Calculated properties

r2SCAN meta-GGA gives orthorhombic RbNa2As (rubidium sodium arsenide) [Pmmn, No. 59] a formation energy of -0.50 eV per atom.
PET-MAD-S 1.6 (machine-learned potential) predicts that a neutral Al-on-Ca antisite in Ca3AuAl3Ge2 [P31m] (27-atom cell, from the pure elements) has a formation energy of 2.22 eV.
r2SCAN+D3(BJ)-ATM+SOC gives orthorhombic Zn2HgS3 (zinc mercury sulfide) [Cmc2_1, No. 36] a volume of 21.1 Å³ per atom.
DFT-LDA predicts that 8H-carborundum has a calculated widest gap near the Fermi level of 1.717 eV and a calculated gap between filled and empty levels of 1.717 eV. Measurements on SiC (P63mc) find a band gap of 2.86 eV (8H, indirect, exciton gap).
r2SCAN+D4 gives neutral N at an interstitial site (N_i) in hexagonal ordered CaMg1.5Zn0.5 [P6_3/mmc, No. 194] (36-atom cell) a density of states within about 0.4 eV of the Fermi level of 0.530 states/eV per atom.
MACE-MPA-0 (machine-learned potential) predicts that tetragonal Zr2Nb2Pd intermetallic [I4/mmm, No. 139] has a bulk modulus of 132 GPa.
r2SCAN meta-GGA gives the (11-20) surface of rhombohedral Co4Pd intermetallic [R-3m, No. 166] (8.9 Å film) a surface energy of 2.06 J/m².
HSE06 hybrid DFT predicts that a neutral In vacancy (site 2 of 3) in PdIn6 [P4/mmm] (28-atom cell) has a density of states within about 0.4 eV of the Fermi level of 0.415 states/eV per atom.